First-principles data

[DFT-PBE] Mn2RuPt [P4/mmm]: E_form = -0.21 eV per atom